## Fe substituting for Ti with an associated O vacancy at the (100) 180° domain wall in the tetragonal phase of BaTiO<sub>3</sub>, SrTiO<sub>3</sub>-clamped a and b, pair at (0.5, 0.5, 0.5) and (0.5, 0, 0.5) of nonpolar parent cell, total charge +1, DW area 65 Å²/pair, moving DW kept flat
LDA on r²SCAN+rVV10 geometries results
remark: not checked against measurements; sensitive to the k-mesh; uncorrected for its images' field, which can attract the wall; may not be converged with the cell's length
energy barrier for the DW to step through the point defect, easy direction of motion: 0.249 eV
energy barrier for the domain wall to step through the defect in the harder direction: 0.249 eV
highest overall energy barrier for domain-wall motion past the defect in the easier direction: 0.356 eV
overall barrier to wall passage through the defect, higher-barrier direction: 0.356 eV